Compound, Space group, System, Functional, Result
samarium orthoniobate, C2/c, -, r2SCAN, percentage of the positive CTE contribution offset by negative-Grüneisen modes at 300 K (r2SCAN) 0.00 %; minimum principal CTE α_min at 300 K (r2SCAN) -27.9 ppm/°C; highest linear thermal expansivity over all directions at 300 K from r2SCAN 49.2 ppm/°C; r2SCAN thermal expansion anisotropy α_max − α_min over the three axes at 300 K 77.2 ppm/°C; thermal expansion coefficient along the axis of lowest expansion at 300 K calculated with r2SCAN -27.9 ppm/°C
Rb3CuO2F2, Immm, -, HSEsol, heat of formation -1.83 eV/atom
CoCu3, P-6m2, -, r2SCAN, bulk modulus B 169 GPa
Sn4MoO11, P-1, -, r2SCAN, modulus of rigidity 83 GPa; E 213 GPa
ZnBe2N2, R-3m, -, r2SCAN, volume 8.9 Å^3/atom
ErHg, Pm-3m, -, "phonons alone in r2SCAN, at 300 K", r2SCAN electron mean free path at 300 K 4.9 nm
RbGaSi7P2, P2_1/c, -, HSE06, volume 21.6 Å^3/atom
Na2SnGeI3Br3, R3, no spin, r2SCAN+rVV10, heat of formation -0.94 eV/atom
La2CuSiS, P63/mmc, -, "a learned potential, on a structure that the potential relaxed and DFT didn't", "volume after relaxation with a machine-learning interatomic potential instead of DFT 22.62 Å^3/atom; E_f (MLIP energy and geometry, not DFT-relaxed) -1.393 eV/atom; MLIP energy above competing phases (MLIP-relaxed structure, no DFT relaxation) -44 meV atom⁻¹"
wurtzite beryllium telluride, -, -, "PBEsol, with the gap widened to HSE06's", electronic dielectric constant with a scissor shift to the HSE06 band gap 6.8; static permittivity εs (HSE06-corrected band gap) 7.9
VReS4, Pnma, -, r2SCAN+rVV10, heat of formation -0.92 eV/atom
YMn2H, C2, -, r2SCAN, heat of formation -0.21 eV/atom